Computed values

hexagonal CoZn (space group P-6m2, No. 187), +2.25% equibiaxial strain in (0001), other strain components zero / CHGNet 0.3.0 (machine-learned potential) / energy relative to the unstrained structure: 12.06 meV per atom / mean biaxial stress (tension positive): 6.191 GPa
orthorhombic TiSiO₄ (space group Cmmm, No. 65) / rigid-ion Morse (force field) / frequency of the lowest Γ-point optical mode (negative values denote imaginary frequencies): 38.01 1/cm
trigonal Zr₂CN (space group P-3m1, No. 164) / DFT-PBEsol (remark: doubtful: it includes the strain energy of another functional's geometry) / configurational energy (P3m1 ordering taken as zero): 15.61 meV per atom
ScGaAl2N4 (space group Pm), -1.6% biaxial strain in the (001) plane / hybrid DFT (HSE06) / computed energy band gap: 4.4 eV
RuCoNiSi6 (space group P3m1), at 15 GPa / DFT-PBE / volume change: -7.523 %
rhombohedral RuCoSi₄ (space group R-3m, No. 166) / DFT-PBEsol / lattice parameter a: 3.742 Å / cell parameter along the c axis: 20.33 Å / ρ: 5.503 g/cm^3 / mean distance to the closest neighbouring atom: 2.309 Å
trigonal HgMnTe₂ (space group P-3m1, No. 164), lattice parameters set to CdMnTe₂ values / WC / average DOS within approximately ±0.2 eV of the Fermi level: 0.575 states/eV per atom / Fermi-surface average of v_F: 4.493 10⁵ m/s / near-E_F spin polarization: 15.94 % / largest single-site spin moment (m_max): 3.390 μ_B
hexagonal Sn₃As₄ (space group P6₃/m, No. 176) / DFT-PBEsol / computed energy band gap: 0.0 eV
Pb2TiSnO6 (space group Fm-3m), +2% uniaxial strain along [001] / DFT-PBE / average volume per atom: 13 Å³ per atom
monoclinic AgMnHf₂F₁₁ (space group C2/m, No. 12) / PBE+U / lattice parameter a: 9.427 Å / b: 7.032 Å / cell parameter along the c axis: 7.822 Å / lattice parameter β (conventional cell): 115.8 degrees
Al2PAs (space group R3m) / PBE+D3(BJ) (remark: doubtful: it includes the strain energy of another functional's geometry) / ΔE_f: -0.5 eV per atom
monoclinic TiVGeSi₃ (space group C2, No. 5), uniaxial strain ε = +0.8% along [001] / DFT-PBE / longest Ti bond length in the first coordination shell: 2.809 Å / average strain perpendicular to the loading direction: -0.166 %